First-principles data

formula, symmetry, method, magnetic moment [μB per atom]
CsCdPuCl6, "Imma, No. 74", r2SCAN+U, 0.56
ordered Sc7Hf0.5Zr0.5, "Amm2, No. 38", r2SCAN, 0.49
Na3Mn2NpS6, C2/m, r2SCAN, 1.00
Sc5Ge2As, I4/mcm, r2SCAN, 0.27
HgNb2Te4, "P3m1, No. 156", r2SCAN+rVV10, 0.00
CaLaCo4As4, "P4/mmm, No. 123", r2SCAN, 0.38
Sr3Cu2O4F2, "I4/mmm, No. 139", r2SCAN+U, 0.00
RaV12S16, "Cm, No. 8", r2SCAN, 0.00
VFeRuIr, "Pmmm, No. 47", r2SCAN, 0.00
AgCd2ZnF8, "P-1, No. 2", r2SCAN, 0.00
Rb2MnBr6, "Fm-3m, No. 225", r2SCAN+U+rVV10, 0.00
La6Zn2N, "P2_1/c, No. 14", r2SCAN, 0.11
EuZn5, "P6/mmm, No. 191", r2SCAN, 0.00
CuZnGe2O6, "C2/c, No. 15", r2SCAN+U, 0.00
Yb2Fe2O7, "Fd-3m, No. 227", r2SCAN+U, 0.55
MnAl, "P4/nmm, No. 129", r2SCAN, 0.00
VMoF6, R-3, r2SCAN+U, 0.62
ScZr2NbZn8, "R3m, No. 160", r2SCAN, 0.00
Mn2ZrF8, "C2/m, No. 12", r2SCAN+U, 0.00
CsNiSbCl6, "P312, No. 149", r2SCAN+U+rVV10, 0.22
FeV(PO4)2F2, "P-1, No. 2", r2SCAN+U, 0.00
Ce6AmO12, "R-3, No. 148", r2SCAN+U, 0.47
CdMnTeO6, "P-31c, No. 163", r2SCAN+U, 0.33
LiNp2F8, C2/m, r2SCAN+U, 0.00
Rb2NaPu3O12, "R-3m, No. 166", r2SCAN+U, 0.06
ZrMn3B2, "P6/mmm, No. 191", r2SCAN, 0.96
CrZn8, I4/mmm, r2SCAN, 0.40
BaMo2O3(PO4)(P2O7), Cc, r2SCAN+U, 0.05
Hg2NpBr4, "P-1, No. 2", r2SCAN+U, 0.57
Ba2CuF7, "C2/c, No. 15", r2SCAN, 0.00
Sr2CrO4, "Pna2_1, No. 33", r2SCAN+U, 0.29
Ba2MnHfTe5, "Cmc2_1, No. 36", r2SCAN+rVV10, 0.00